Computed values

KPbDyBr6 [P-31c] was studied in r2SCAN+rVV10 shifted to the HSE06 gap (remark: 4f levels left out), where its direct absorption onset at α = 1 μm⁻¹ equals 5.12 eV, its calculated absorption onset relative to the band gap equals 0.12 eV, its direct absorption onset at α = 10 μm⁻¹ equals 5.14 eV, its direct absorption coefficient at 589 nm equals 0.00 per μm and its photovoltaic efficiency limit of a 0.5 μm film from direct optical transitions equals 0.0 %.